Calculated properties

According to ωB97M-V/SMD//B3LYP-D4, the first transition state in the aqueous cleavage of the Y-O bond of Y(OH)2(H2O)-OY(OH)2(H2O) (a cluster model of Y2O3) by F⁻ (3 further explicit waters, etchant at 1 mol/L, a path on which the metal first binds the new group; at this point: Y-F forms) has a WBI of the Y–O bond to the leaving group of 0.49 and a Wiberg bond order of the Y–F bond being formed of 0.10.